DFT results

PBE gives Ti2Nb2MoC5 [R-3m] a DOS within ~0.2 eV of EF of 0.339 states/eV per atom. optB88-vdW gives TaN [P6_3/mmc] (-1.5% biaxial strain in the (0001) plane) a DOS within ~0.2 eV of EF of 0.231 states/eV per atom, an average band velocity magnitude at EF of 5.116 10⁵ m/s, a total energy per atom referenced to zero strain of 11.30 meV per atom and a half-trace of the in-plane stress tensor (compression negative) of -11.97 GPa. r2SCAN+rVV10 predicts that CdB4Ga [Pmmm] has a DOS within ~0.2 eV of EF of 0.233 states/eV per atom. PBEsol gives NaGa4 [I4/mmm] (+1% uniaxial strain along [001], other dimensions held) a DOS within ~0.2 eV of EF of 0.208 states/eV per atom, a total energy per atom referenced to zero strain of 0.797 meV per atom and a tension-positive uniaxial stress of 1.193 GPa. PBE predicts that BaCu3Ga4 [P4/mmm] (+1% biaxial strain in the (001) plane) has a DOS within ~0.2 eV of EF of 0.452 states/eV per atom, a total energy per atom referenced to zero strain of 0.989 meV per atom and a half-trace of the in-plane stress tensor (compression negative) of 0.855 GPa. PBE gives CaCdZn [Ima2] (+3% biaxial strain in the (001) plane, other dimensions held) a DOS within ~0.2 eV of EF of 0.616 states/eV per atom and a half-trace of the in-plane stress tensor (compression negative) of 2.610 GPa. PBE predicts that CoNiSi2 [Pmn2_1] (-1.5% biaxial strain in the (100) plane, other dimensions held) has a DOS within ~0.2 eV of EF of 0.333 states/eV per atom and a half-trace of the in-plane stress tensor (compression negative) of -6.447 GPa. PBE predicts that Zr3Mo3Si2 [R32] (-2% biaxial strain in the (0001) plane) has a DOS within ~0.2 eV of EF of 1.106 states/eV per atom. r2SCAN gives paraelectric hexagonal ScMnO3 a DOS within ~0.2 eV of EF of 0.099 states/eV per atom, a spin polarization ratio near the Fermi energy of 97.16 % and a highest spin magnetic moment among all atomic sites of 3.711 μB. In experiments on ScMnO3 (hexagonal, P63cm), the ordered moment is 4 μB (for Mn, 4.2 K, approximate). WC predicts that CoAgZn2 [P4/mmm] (remark: doubtful) has a DOS within ~0.2 eV of EF of 0.521 states/eV per atom. rev-vdW-DF2 gives NbWS4 [P-6m2] a DOS within ~0.2 eV of EF of 0.435 states/eV per atom. LAK gives MoAs2 [C2/m] (started as C2/m) a DOS within ~0.2 eV of EF of 0.286 states/eV per atom. r2SCAN gives RhAl2 [Fm-3m] (on the lattice of PtAl2) a DOS within ~0.2 eV of EF of 0.469 states/eV per atom and an average band velocity magnitude at EF of 8.292 10⁵ m/s. PBEsol gives Ba2LaIrO6 [R-3] a DOS within ~0.2 eV of EF of 0.366 states/eV per atom, a spin polarization ratio near the Fermi energy of -91.71 % and a highest spin magnetic moment among all atomic sites of 0.856 μB. PBE gives MgAg [R-3m] a DOS within ~0.2 eV of EF of 0.320 states/eV per atom and an average band velocity magnitude at EF of 11.28 10⁵ m/s. PBE+D3(BJ) gives Hf2TaS5Se [P3m1] (+3% uniaxial strain along [1-100]) a DOS within ~0.2 eV of EF of 0.293 states/eV per atom, a total energy per atom referenced to zero strain of 7.586 meV per atom and a tension-positive uniaxial stress of 3.936 GPa. optB88-vdW predicts that TiMoS4 [P-6m2] (remark: doubtful) has a DOS within ~0.2 eV of EF of 0.178 states/eV per atom. revTPSS gives DyNbS4 [I-4m2] (at 3 GPa) (remark: doubtful) a DOS within ~0.2 eV of EF of 0.873 states/eV per atom. LDA gives AuAl [Cmmm] a DOS within ~0.2 eV of EF of 0.219 states/eV per atom and an average band velocity magnitude at EF of 12.72 10⁵ m/s. r2SCAN gives AgCu4 [C2/m] (-1% biaxial strain in the (100) plane) a DOS within ~0.2 eV of EF of 0.281 states/eV per atom, a total energy per atom referenced to zero strain of 1.217 meV per atom and a half-trace of the in-plane stress tensor (compression negative) of -1.495 GPa. PW91 gives ordered Ga0.5Al0.5Bi [P3m1] (-4.5% uniaxial strain along [0001], other dimensions held) a DOS within ~0.2 eV of EF of 0.049 states/eV per atom. PBE predicts that PtRhCo2 [P2/m] has a DOS within ~0.2 eV of EF of 1.207 states/eV per atom, an average band velocity magnitude at EF of 2.684 10⁵ m/s, a spin polarization ratio near the Fermi energy of -60.22 % and a highest spin magnetic moment among all atomic sites of 2.060 μB. PBE predicts that Fe3Ni3C2 [C2] (-4.5% uniaxial strain along [001]) has a DOS within ~0.2 eV of EF of 0.813 states/eV per atom, a spin polarization ratio near the Fermi energy of -31.07 % and a highest spin magnetic moment among all atomic sites of 1.964 μB. revPBE+D3(BJ) gives AlAs [Fm-3m] (on the lattice of AlP) a DOS within ~0.2 eV of EF of 0.295 states/eV per atom and an average band velocity magnitude at EF of 8.029 10⁵ m/s. PW91 gives LaN [Fm-3m] (on the lattice of TmN) a DOS within ~0.2 eV of EF of 0.366 states/eV per atom. PBEsol gives ZrW2TiSi4 [Pmm2] a DOS within ~0.2 eV of EF of 0.416 states/eV per atom. PBE gives NaInB2C2 [P-3m1] a DOS within ~0.2 eV of EF of 0.233 states/eV per atom. PBEsol predicts that GaVC2 [P3m1] (+4.5% uniaxial strain along [0001], other dimensions held) (remark: doubtful) has a DOS within ~0.2 eV of EF of 0.268 states/eV per atom and a total energy per atom referenced to zero strain of 7.235 meV per atom. PBE gives Mo2Ru2CN3 [P3m1] (at 8 GPa) a DOS within ~0.2 eV of EF of 0.833 states/eV per atom. PBE predicts that LiAg2 [Fd-3m] has a DOS within ~0.2 eV of EF of 0.325 states/eV per atom. rVV10 gives B2 RuSc [Pm-3m] a DOS within ~0.2 eV of EF of 0.922 states/eV per atom and an average band velocity magnitude at EF of 5.206 10⁵ m/s. PBEsol+D3(BJ) predicts that Au2Ga2SSe3 [P3m1] has a DOS within ~0.2 eV of EF of 0.344 states/eV per atom.